Computed values

With ωB97M-V//PBE0-D3(BJ), we obtain for the gas-phase reaction Al(C2H5)2(hfac) → Al(C2H5)2 + hfac (hfac: hexafluoroacetylacetonate) (remark: not checked against measurements) a ΔH_r(T = 298 K) of 593.4 kJ/mol.
With CCSD(T)//PBE0-D3(BJ), we obtain for the gas-phase reaction AlF → Al + F (remark: not checked against measurements) a ΔH_r(T = 298 K) of 669.6 kJ/mol.
Calculations on the gas-phase abstraction ZnCl2 + H → ZnCl + HCl with CCSD(T)//ωB97X-D3(BJ) yield a ΔH_r(T = 298 K) of 8.1 kJ/mol.
With RPBE//PBE0-D3(BJ), we obtain for the gas-phase reaction Al(CH2CHCH2)Cl2 → AlCl2 + CH2CHCH2 (remark: not checked against measurements) a ΔH_r(T = 298 K) of 221.6 kJ/mol.
Calculations on the gas-phase reaction WF6 + SiH3OSiOSiH3 → W(SiF(OSiH3)2)F5 (second reactant: a molecular model of a twofold Si, which is a silylene; surface modeled: silica) with PBE0-D3(BJ)//ωB97X-D3(BJ) (remark: not checked against measurements) yield a ΔH_r(T = 298 K) of -143.0 kJ/mol.
With RPBE//PBE0-D3(BJ), we obtain for the gas-phase reaction SiH3OC(CF3)(CHC(CF3)(O)) → SiH2OC(CF3)(CHC(CF3)(O)) + H a ΔH_r(T = 298 K) of 167.1 kJ/mol.
With rev-vdW-DF2//PBE0-D3(BJ), we obtain for the gas-phase reaction SiBr(CH3)3 → Si(CH3)3 + Br (remark: not checked against measurements) a ΔH_r(T = 298 K) of 406.7 kJ/mol.
Calculations on the gas-phase oxidative addition RhCp(CO) + SiH2Cl2 → RhH(SiHCl2)Cp(CO) with PW6B95-D3(BJ)//ωB97X-D3(BJ) (remark: the same calculation in ωB97M-V missed its lab check on transition metals' reaction enthalpies) yield a ΔH_r(T = 298 K) of -219.5 kJ/mol.
With PW6B95-D3(BJ)//ωB97X-D3(BJ), we obtain for the gas-phase reaction WCl5 + C6H5OH → W(OC6H5)Cl4 + HCl (second reactant: a molecular model of a phenolic hydroxyl; surface modeled: an oxidised carbon mask, or a resist) (remark: not checked against measurements; strong spin-orbit coupling is left out) a ΔH_r(T = 298 K) of -26.0 kJ/mol.
With PBE0-D3(BJ), we obtain for the gas-phase reaction MoOCl4 + SiH4 → Mo(O)HCl3 + SiH3Cl (remark: not checked against measurements) a 298 K reaction enthalpy of -28.3 kJ/mol and a ΔS_rxn at 298 K and 1 bar of 32 J/(mol K).
Calculations on the gas-phase reaction Hf(CH3O)(MeCp)2(CH3) → Hf(cyclo[C(CH2)CHCHCHCH])(MeCp)(CH3) + CH3OH with ωB97M(2)//PBE0-D3(BJ) (remark: not checked against measurements) yield a ΔH_r(T = 298 K) of 231.7 kJ/mol.
Calculations on the gas-phase insertion SiH2I2 + SiCl2 → SiHCl2SiHI2 with CCSD(T)//ωB97X-D3(BJ) yield a ΔH_r(T = 298 K) of -145.2 kJ/mol.
With ωB97M-V//ωB97X-D3(BJ), we obtain for the gas-phase abstraction RuOF4 + CH3 → RuOF3 + CH3F (remark: this method missed its lab check on transition metals' reaction enthalpies) a ΔH_r(T = 298 K) of -195.4 kJ/mol, a ΔG of reaction at 100 °C and 1 bar of -210.1 kJ/mol, a ΔG of reaction at 200 °C and 1 bar of -213.4 kJ/mol, a ΔG of reaction at 300 °C and 1 bar of -216.3 kJ/mol and a ΔG of reaction at 400 °C and 1 bar of -219.0 kJ/mol.
Calculations on the gas-phase reaction SeH(NHMe) → SeH2 + HN=CH2 with CCSD(T)//PBE0-D3(BJ) (remark: not checked against measurements) yield a 298 K reaction enthalpy of 20.0 kJ/mol.
Calculations on the gas-phase reaction NiI2 + H2 → NiHI + HI with ωB97M-V//PBE0-D3(BJ) (remark: not checked against measurements) yield a 298 K reaction enthalpy of 147.5 kJ/mol, a Gibbs free energy change of the reaction at 298 K and 1 bar of 134 kJ/mol, a Gibbs free energy change of the reaction at 500 K and 1 bar of 124 kJ/mol and a Gibbs free energy change of the reaction at 700 K and 1 bar of 113 kJ/mol.
Calculations on the gas-phase reaction Mo(CH2CHCH2)4 → Mo(CH2CHCH2)2(CH2CHCH) + CH3CHCH2 with r2SCAN-D4//PBE0-D3(BJ) (remark: not checked against measurements) yield a ΔH_r(T = 298 K) of 145.0 kJ/mol.
With rev-vdW-DF2//PBE0-D3(BJ), we obtain for the gas-phase reaction Ir(MeCp)(chd) → Ir(chd) + MeCp (chd: 1,3-cyclohexadiene) (remark: not checked against measurements) a ΔH_r(T = 298 K) of 485.6 kJ/mol.
Calculations on the gas-phase abstraction Ru(C6H6)(chd) + NH2 → Ru(cyclo[CH2CHCHCHCHCH])(C6H6) + NH3 (chd: 1,3-cyclohexadiene) with PBE0-D3(BJ)//ωB97X-D3(BJ) (remark: the same calculation in ωB97M-V missed its lab check on transition metals' reaction enthalpies) yield a ΔH_r(T = 298 K) of -87.3 kJ/mol.
With ωB97M-V//ωB97X-D3(BJ), we obtain for the gas-phase reaction MoOCl4 + Si(NH2)(OSiH3)3 → Mo(NHSi(OSiH3)3)(OH)Cl4 (second reactant: a molecular model of an amino group on oxide; surface modeled: silicon oxynitride) (remark: not checked against measurements) a ΔH_r(T = 298 K) of 59.5 kJ/mol, a ΔG of reaction at 100 °C and 1 bar of 137.7 kJ/mol, a ΔG of reaction at 200 °C and 1 bar of 159.0 kJ/mol, a ΔG of reaction at 300 °C and 1 bar of 180.2 kJ/mol and a ΔG of reaction at 400 °C and 1 bar of 201.2 kJ/mol.
With ωB97M-V//ωB97X-D3(BJ), we obtain for the gas-phase formation of MoClI3 and AlCl2I from MoI4 and AlCl3 via ligand exchange (remark: not checked against measurements) a ΔH_r(T = 298 K) of 17.0 kJ/mol, a ΔG of reaction at 100 °C and 1 bar of 7.1 kJ/mol, a ΔG of reaction at 200 °C and 1 bar of 4.3 kJ/mol, a ΔG of reaction at 300 °C and 1 bar of 1.6 kJ/mol and a ΔG of reaction at 400 °C and 1 bar of -1.2 kJ/mol.
Calculations on the gas-phase formation of TiBr3Cl and SiH2BrCl from TiBr4 and SiH2Cl2 via ligand exchange with PW6B95-D3(BJ)//ωB97X-D3(BJ) (remark: not checked against measurements) yield a ΔH_r(T = 298 K) of 6.6 kJ/mol.
With r2SCAN-D4//PBE0-D3(BJ), we obtain for the gas-phase reaction Al(N(CH3)2)2(CH3) → Al(N(CH3)2)2 + CH3 (remark: not checked against measurements) a ΔH_r(T = 298 K) of 323.9 kJ/mol.
Calculations on the oxidative addition PtCl2(CO)(g) + CH3CH2I(g) → Pt(C2H5)Cl2I(CO)(g) with CCSD(T)//ωB97X-D3(BJ) (remark: the same calculation in ωB97M-V missed its lab check on transition metals' reaction enthalpies) yield a ΔH_r(T = 298 K) of -84.1 kJ/mol.
Calculations on the gas-phase abstraction Co(tmeda)Cl2 + SiH3 → Co(tmeda)Cl + SiH3Cl (tmeda: tetramethylethylenediamine) with r2SCAN-D4//ωB97X-D3(BJ) (remark: the same calculation in ωB97M-V missed its lab check on transition metals' reaction enthalpies) yield a ΔH_r(T = 298 K) of -38.1 kJ/mol.
With PBE0-D3(BJ), we obtain for the gas-phase reaction SiMe3(NMe2) + NH3 → SiMe3(NH2) + HNMe2 (remark: not checked against measurements) a 298 K reaction enthalpy of 1.1 kJ/mol and a ΔS_rxn at 298 K and 1 bar of 24 J/(mol K).
Calculations on the reaction SiH2I2(g) + SiH4(g) → SiH3SiH2I(g) + HI(g) with ωB97M-V//ωB97X-D3(BJ) (remark: not checked against measurements) yield a ΔH_r(T = 298 K) of 75.9 kJ/mol, a ΔG of reaction at 100 °C and 1 bar of 69.9 kJ/mol, a ΔG of reaction at 200 °C and 1 bar of 68.2 kJ/mol, a ΔG of reaction at 300 °C and 1 bar of 66.2 kJ/mol and a ΔG of reaction at 400 °C and 1 bar of 64.1 kJ/mol.
Calculations on the gas-phase reaction Sc(OMe)3 + NH3 → Sc(NH2)(OMe)2 + MeOH with r2SCAN-D4//PBE0-D3(BJ) (remark: not checked against measurements) yield a 298 K reaction enthalpy of 75.8 kJ/mol.
With ωB97M-V//PBE0-D3(BJ), we obtain for the gas-phase reaction TeH(iBu) → TeH2 + Me2C=CH2 (remark: not checked against measurements) a 298 K reaction enthalpy of 73.4 kJ/mol, a Gibbs free energy change of the reaction at 298 K and 1 bar of 29 kJ/mol, a Gibbs free energy change of the reaction at 500 K and 1 bar of -2 kJ/mol and a Gibbs free energy change of the reaction at 700 K and 1 bar of -33 kJ/mol.
With PBE0-D3(BJ)//ωB97X-D3(BJ), we obtain for the gas-phase formation of HfClF3 and TiCl3F from HfF4 and TiCl4 via ligand exchange (remark: not checked against measurements) a ΔH_r(T = 298 K) of -2.1 kJ/mol.
With ωB97M-V//PBE0-D3(BJ), we obtain for the gas-phase reaction Zn(iPr)2 + H2O → Zn(iPr)(OH) + C3H8 (remark: not checked against measurements) a 298 K reaction enthalpy of -84.5 kJ/mol, a Gibbs free energy change of the reaction at 298 K and 1 bar of -91 kJ/mol, a Gibbs free energy change of the reaction at 500 K and 1 bar of -97 kJ/mol and a Gibbs free energy change of the reaction at 700 K and 1 bar of -102 kJ/mol.
With ωB97M-V//ωB97X-D3(BJ), we obtain for the gas-phase reaction Mo(MeCp)(CO)(NO) + Si(NH2)4 → MoH(NHSi(NH2)3)(MeCp)(CO)(NO) (second reactant: a molecular model of an amino group; surface modeled: silicon nitride) (remark: not checked against measurements) a ΔH_r(T = 298 K) of -68.3 kJ/mol, a ΔG of reaction at 100 °C and 1 bar of -0.6 kJ/mol, a ΔG of reaction at 200 °C and 1 bar of 18.8 kJ/mol, a ΔG of reaction at 300 °C and 1 bar of 38.2 kJ/mol and a ΔG of reaction at 400 °C and 1 bar of 57.5 kJ/mol.
With PW6B95-D3(BJ)//ωB97X-D3(BJ), we obtain for the gas-phase protolysis MoO2Br2 + CH3CH(CH3)OH → MoO2(CH3CH(CH3)O)Br + HBr (remark: the same calculation in ωB97M-V missed its lab check on transition metals' reaction enthalpies) a ΔH_r(T = 298 K) of 2.4 kJ/mol.